crystal; symmetry; theory; remark; energy relative to the composition-weighted average of CaGa4O7 and CaAl4O7 in their C2/c forms [meV atom⁻¹]
CaAlGa3O7; P1, triclinic; HSE06; doubtful: it includes the strain energy of another functional's geometry; 2.311
ordered CaAl3.5Ga0.5O7; P1, triclinic; r²SCAN+D3(BJ)-ATM; doubtful: it includes the strain energy of another functional's geometry; 0.776